Calculated properties

r²SCAN gives Sc3Al2N5 (space group R-3m) a theoretical maximum bandgap in the neighbourhood of the Fermi energy of 0.859 eV and a theoretical highest occupied to lowest unoccupied eigenvalue gap of 0.859 eV.